crystal  system  method  remark  result
antiferrodistortive STO  gold substitutional on titanium (Au_Ti), charge -2, spin 1/2, about C1 symmetry, nucleus: Ti with 6 O at 1.84 to 2.07 Å, 3.87 Å from the atom with the most spin  hybrid DFT (HSE06)  not checked against measurements; this charge is never the stable one; some of the distortion may be the host's own  quadrupole coupling constant eQV_zz/h for titanium-47 -27.7 MHz; η_Q 0.11
monoclinic hafnia  defect pair of a titanium substitutional on hafnium and a barium substitutional on hafnium (Ti_Hf–Ba_Hf), charge -1, spin 1/2, about C1 symmetry, nucleus: Ti with 6 O at 1.85 to 2.18 Å, part of the defect, 2.97 Å from the atom with the most spin  r²SCAN on HSE06 geometries  not checked against measurements; this charge is never the stable one  quadrupole coupling constant eQV_zz/h for titanium-47 -28.7 MHz
rutile titania  defect pair of the oxygen vacancy and a magnesium substitutional on titanium (V_O–Mg_Ti), charge +1, spin 1/2, about C1 symmetry, nucleus: Ti with 6 O at 1.86 to 2.04 Å, 4.51 Å from the atom with the most spin  r²SCAN on HSE06 geometries  this charge is never the stable one  quadrupole coupling constant eQV_zz/h for titanium-47 -21.5 MHz; local spin population from Voronoi analysis 0.000 electrons